DFT results

amorphous Al3O3N, reaction Al-N + H2 → Al-H + H-N of one molecule with one Al-N bond, at one 1.89 Å bond picked as typical, with the attacked Al bonded to 1 O and 3 N, and the leaving N to 4 Al at angles of 82°, 88° and 114° to the bond, in the product by r²SCAN+rVV10 (remark: a learned potential made the glass; other bonds change too; the attacked bond doesn't fully break) → Al–N distance for the scissile bond (attacked to departing atom) 1.94 Å, distance between the attacked Al and the attacking H of the molecule 1.98 Å, r(attacking H···transferred H) 2.46 Å, distance of the transferred hydrogen atom from the leaving nitrogen atom 1.02 Å